Crystal; System; Theory; Remark; Barrier height from the adsorbed reactant to the transition state [eV]; ETS relative to the gas-phase reactant [eV]
N2O* decomposition to NO* + N* over Ir(111) in the presence of coadsorbed ethylcyclopentadienyl (EtCp) at 1.9 nm⁻²; surface cell area 1.61 nm²; rev-vdW-DF2; this method missed its lab check on clean surfaces' barriers; 0.62; -0.23